Mn2GeBr6 in C2/m, No. 12
functional: LDA+U
max. atomic spin moment ms: 4.593 Bohr magnetons

In2CuMnS4 in I-42m, No. 121, substitutional zinc impurity at the indium site, 1 of 8 replaced
functional: r²SCAN+rVV10
max. atomic spin moment ms: 4.232 Bohr magnetons

ordered VW0.5Mo0.5Te4 in P3m1, No. 156
functional: DFT (r2SCAN)
max. atomic spin moment ms: 1.252 Bohr magnetons

Fe2P2O7, (010) film, about 12 Å thick, with Co for the outermost Fe
functional: hybrid DFT (HSE06)
max. atomic spin moment ms: 3.554 Bohr magnetons

PuOBr (plutonium oxybromide) in P4/nmm, No. 129
functional: hybrid DFT (HSE06)
max. atomic spin moment ms: 4.336 Bohr magnetons

Ba2TiFeO6 in Fm-3m
functional: HSEsol
max. atomic spin moment ms: 3.797 Bohr magnetons

Ba2V3O9 in P21, No. 4
functional: DFT (r2SCAN)
max. atomic spin moment ms: 0.769 Bohr magnetons

MnIrCl6 in C2, No. 5
functional: DFT (LDA)
max. atomic spin moment ms: 3.700 Bohr magnetons